DFT results

crystal & symmetry & method & result \\
\hline
Th-Tc compound ThTc2 & P63/mmc & PBEsol+SOC & ħω_p 3.5 eV; rms Fermi velocity √⟨v_F²⟩ 0.33 ×10⁶ m/s; logarithmic moment ω_ln of the Eliashberg function 10 meV; Allen–Dynes root-mean-square phonon frequency ω_2 14 meV; EPC constant λ × second moment of the phonon energy ⟨ω²⟩ 130 meV²; phonon energy at 50% of the integrated e-ph coupling strength λ 11 meV \\
AuCu3-type Pt3Y & - & PBEsol+SOC & ħω_p 4.5 eV; rms Fermi velocity √⟨v_F²⟩ 0.40 ×10⁶ m/s; N_↑(E_F) + N_↓(E_F) 0.82 per eV per atom; λ_ep 0.28; λ_tr 0.30; phonon energy at which the cumulative transport electron-phonon coupling reaches half its total 13 meV \\
ZrTe3 (zirconium tritelluride) & P21/m & PBEsol+SOC & ħω_p 3.7 eV; rms Fermi velocity √⟨v_F²⟩ 0.72 ×10⁶ m/s; logarithmic moment ω_ln of the Eliashberg function 11 meV; Allen–Dynes root-mean-square phonon frequency ω_2 14 meV; EPC constant λ × second moment of the phonon energy ⟨ω²⟩ 69 meV²; phonon energy at 50% of the integrated e-ph coupling strength λ 11 meV \\
full-Heusler Ni2HfSn & Fm-3m & PBEsol+SOC & ħω_p 4.1 eV; rms Fermi velocity √⟨v_F²⟩ 0.45 ×10⁶ m/s; N_↑(E_F) + N_↓(E_F) 0.48 per eV per atom; λ_ep 0.54; λ_tr 0.58; phonon energy at which the cumulative transport electron-phonon coupling reaches half its total 9.0 meV \\